Formula  Space group  Case  Method  Remark  V/N [A^3/atom]
Na<sub>2</sub>PbGeSe<sub>4</sub>  Cm, #8  +2.25% biaxial strain in the (010) plane  r²SCAN+rVV10+SOC  -  25.2
LiYOSe  R3m, #160  -  GGA-PBEsol  -  16.9
In<sub>2</sub>GaBBi<sub>2</sub>Sb<sub>2</sub>  Pmm2, #25  -  r²SCAN  -  30.4
Li<sub>3</sub>Zn  P-6m2, #187  -  rMS-RPBEl  doubtful: the cell isn't fully relaxed  17.9
Cs<sub>2</sub>GeF<sub>2</sub>Cl<sub>4</sub>  I4/mmm, #139  at 1 GPa  r²SCAN  -  26.5
HfNbCAl  P6<sub>3</sub>mc, #186  -  GGA-PBEsol  -  15.2
BaCaCu<sub>4</sub>Si<sub>4</sub>  Cmmm, #65  -  LDA  -  16.6
FrCs<sub>3</sub>Br<sub>4</sub>  Cmmm, #65  -  r²SCAN+D3(BJ)-ATM  -  48.7
CdSnSiO5  C2/c  at 4 GPa  optB88-vdW  -  12.1
Hf<sub>6</sub>N<sub>2</sub>O  P-31m, #162  -  r²SCAN  -  15.4
Mn<sub>3</sub>Fe<sub>2</sub>  P4/mmm, #123  -  GGA-PBEsol  -  10.7
NiCuZnAl  Cmm2, #35  -  SevenNet-0 (machine-learned potential)  -  12.7
RuIrO4  Cmmm  -  r²SCAN  -  10.5
In<sub>3</sub>Al<sub>2</sub>P<sub>3</sub>As<sub>2</sub>  R3m, #160  at 1.5 GPa  MS0  -  24.2
ScPt<sub>6</sub>Zn  P4/mmm, #123  -  HSE  -  15.2
Ti3MoN4  P-6m2  -  r²SCAN  -  9.7
Zn<sub>2</sub>STe  P3m1, #156  -1.5% uniaxial strain along [0001]  GGA-PBEsol  -  23.3
LiLuC<sub>2</sub>O<sub>6</sub>  R-3, #148  +1.6% uniaxial strain along [0001]  r²SCAN+D4  -  10.4
TaFePtPd  I-4m2, #119  +2% biaxial strain in the (001) plane  MS1  -  14.7
AuSn<sub>2</sub>Sb  R-3m, #166  +1% biaxial strain in the (0001) plane  SCAN+rVV10  -  25.1
Sn2Ge3Si3  Cmm2  -  r²SCAN  -  24.5
Pb<sub>8</sub>S<sub>3</sub>Se<sub>4</sub>Te  R3m, #160  -  PET-MAD-S 1.6 (machine-learned potential)  -  29.1
Al<sub>3</sub>GaP<sub>2</sub>As<sub>2</sub>  Amm2, #38  +0.8% uniaxial strain along [100]  r²SCAN+D3(BJ)  -  21.4
Hf4VMo3Ga4  I-42m  -  r²SCAN  -  17.2